InPt7 (space group Fm-3m) | MS1 | formation energy from the elements: -0.18 eV atom⁻¹
Zn2AuCaGe (space group I4mm) | r2SCAN meta-GGA | formation energy from the elements: -0.51 eV atom⁻¹
AgK7O4 (space group Imm2) | r2SCAN+rVV10 (remark: doubtful: it includes the strain energy of another functional's geometry) | formation energy from the elements: -1.03 eV atom⁻¹
CaGeH6 (space group R-3) | RPA@r2SCAN (remark: doubtful: it includes the strain energy of another functional's geometry) | formation energy from the elements: 0.07 eV atom⁻¹
PbCs2Te2 (space group Ibam) | SCAN+rVV10 (remark: doubtful: it includes the strain energy of another functional's geometry) | formation energy from the elements: -0.90 eV atom⁻¹
Nb3P2 (space group P4/mbm) | r2SCAN meta-GGA | formation energy from the elements: -0.84 eV atom⁻¹
InV3 (space group P6_3/mmc) | MACE-MPA-0 (machine-learned potential) | formation energy from the elements: 0.14 eV atom⁻¹
MgNb2Pt4Zn (space group R-3m) | MS-PBEl (remark: doubtful: it includes the strain energy of another functional's geometry) | formation energy from the elements: -0.56 eV atom⁻¹
KTlMnSnI6 (space group R3) | DFT (PBEsol) | formation energy from the elements: -0.82 eV atom⁻¹
ordered Hg0.25Zn0.75Se (space group P-4m2) | HSE06 hybrid DFT | formation energy from the elements: -0.72 eV atom⁻¹
Cr2V5Zr (space group I4/mmm) | r2SCAN+rVV10 | formation energy from the elements: 0.25 eV atom⁻¹
PtPdTi10 (space group C2/m) | HSE06 hybrid DFT | formation energy from the elements: -0.27 eV atom⁻¹
cubic perovskite lanthanum gallate | rSCAN | formation energy from the elements: -2.92 eV atom⁻¹
neptunium nitride (space group Fm-3m) | MS-PBEl | formation energy from the elements: -0.79 eV atom⁻¹ [measured: formation enthalpy -305 kJ/mol, or -1.58 eV/atom (298.15 K, assessed value, from vaporisation data near 2000 K, vapour pressure measurements)]
Ag2BaSiS3Se (space group Cmm2) | r2SCAN meta-GGA | formation energy from the elements: -1.04 eV atom⁻¹
Nb10Pb7 (space group P-31m) | SCAN+rVV10 | formation energy from the elements: 0.14 eV atom⁻¹
Sr4SbAsBr2 (space group I-4m2) | PET-OMat-S (machine-learned potential) | formation energy from the elements: -1.57 eV atom⁻¹
Ca6STeSe4 (space group C2/m) | PET-MAD-S 1.6 (machine-learned potential) | formation energy from the elements: -2.27 eV atom⁻¹
CoFeV2 (space group P4/mmm) | DFT-LDA (remark: doubtful: it includes the strain energy of another functional's geometry) | formation energy from the elements: -0.11 eV atom⁻¹
NiCoTi6 (space group P-6m2) | MACE-MPA-0 (machine-learned potential) | formation energy from the elements: -0.03 eV atom⁻¹
Mg2Cd2S3Se (space group R3m) | PBEsol+D3 (remark: doubtful: it includes the strain energy of another functional's geometry) | formation energy from the elements: -1.03 eV atom⁻¹
ordered SnAs0.25P0.75 (space group Pm-3m) | r2SCAN meta-GGA | formation energy from the elements: 0.00 eV atom⁻¹
VTa2WC3 (space group R3m) | AM05 (remark: doubtful: it includes the strain energy of another functional's geometry) | formation energy from the elements: -0.44 eV atom⁻¹
Cd4Sn3S2Te5 (space group Cm) | MACE-MPA-0 (machine-learned potential) | formation energy from the elements: -0.37 eV atom⁻¹
HfTi7N8O4 (space group Imm2) | HSE06 hybrid DFT | formation energy from the elements: -2.12 eV atom⁻¹
TiSr4Ba2O8 (space group I4/mmm) | LAK | formation energy from the elements: -3.02 eV atom⁻¹
ordered Mg0.5Cd0.5Zn2Rh4Si (space group I4/mmm) | SevenNet-l3i5 (machine-learned potential) | formation energy from the elements: -0.55 eV atom⁻¹
GaMnZr2Hf3Sb2 (space group Amm2), in the ferromagnetic phase | DFT-LDA (remark: doubtful: it includes the strain energy of another functional's geometry) | formation energy from the elements: -0.32 eV atom⁻¹
ordered W0.5Mo0.5Co (space group P4/mmm) | DFT (PBEsol) | formation energy from the elements: 0.01 eV atom⁻¹
Ga2InBP4 (space group R3m) | mBEEF (remark: doubtful: it includes the strain energy of another functional's geometry) | formation energy from the elements: -0.16 eV atom⁻¹
Mn2U (space group Cmcm) | DFT-LDA | formation energy from the elements: -0.06 eV atom⁻¹
NbSi2O6 (space group P-31m) | MACE-MPA-0 (machine-learned potential) | formation energy from the elements: -2.68 eV atom⁻¹